Crystal	Space group	Case	Method	Remark	Result	observed
InGa2P2As	P3m1	-	GFN1-xTB (tight binding)	-	single-crystal elastic constant C44 26.34 GPa; νH 0.305; HV (empirical estimate) 4.471 GPa; polycrystalline longitudinal sound velocity 4.814 km/s; S-wave velocity of the polycrystalline material 2.549 km/s; Debye temperature derived from elastic moduli 295.1 K	-
HgMgSe2	P63mc	-	SevenNet-l3i5+D3(BJ) (machine-learned potential)	-	single-crystal elastic constant C44 10.77 GPa; νH 0.367; polycrystalline longitudinal sound velocity 3.316 km/s; S-wave velocity of the polycrystalline material 1.518 km/s; Debye temperature derived from elastic moduli 168.0 K	-
SnSi5	P3m1	using the GeSi5 cell parameters	PET-MAD-S 1.6 (machine-learned potential)	-	single-crystal elastic constant C44 38.79 GPa	-
Mn	Fm-3m	-	DFT-LDA	-	single-crystal elastic constant C44 197.3 GPa	-
SnSi2Ge3	P3m1	-	DFT-LDA	doubtful	single-crystal elastic constant C44 42.23 GPa; νH 0.232; HV (empirical estimate) 7.108 GPa; polycrystalline longitudinal sound velocity 5.342 km/s; S-wave velocity of the polycrystalline material 3.154 km/s; Debye temperature derived from elastic moduli 366.0 K	-
ZrZn3	Pm-3m	using the ZrHg3 cell parameters	DFT (PBEsol)	-	single-crystal elastic constant C44 30.44 GPa; νH 0.159; polycrystalline longitudinal sound velocity 3.002 km/s; S-wave velocity of the polycrystalline material 1.911 km/s; Debye temperature derived from elastic moduli 227.2 K	-
Sr2Ni5Cd5	P-6m2	-	SevenNet-l3i5 (machine-learned potential)	-	single-crystal elastic constant C44 25.19 GPa	-
GaAl3As3Sb	R3m	-	PET-MAD-S 1.6+D3(BJ) (machine-learned potential)	-	single-crystal elastic constant C44 32.04 GPa; νH 0.264; HV (empirical estimate) 5.397 GPa; polycrystalline longitudinal sound velocity 5.104 km/s; S-wave velocity of the polycrystalline material 2.889 km/s; Debye temperature derived from elastic moduli 331.1 K	-
KI	Pm-3m	-	DFT (PBE)	-	single-crystal elastic constant C44 2.37 GPa; νH 0.314	KI (rock salt, Fm-3m): Poisson's ratio = 0.283 (single crystal, 300 K, Hill average of single-crystal constants, ultrasonic pulse)
ScTaCO	P-6m2	-	MACE-MPA-0 (machine-learned potential)	-	single-crystal elastic constant C44 104.8 GPa	-
Li2Fe2PAs	P4mm	-	SevenNet-0 (machine-learned potential)	-	single-crystal elastic constant C44 19.67 GPa	-
face-centered cubic Au	-	-	DFT (PBEsol)	-	single-crystal elastic constant C44 34.58 GPa	C44 = 43.6 GPa (fcc, single crystal)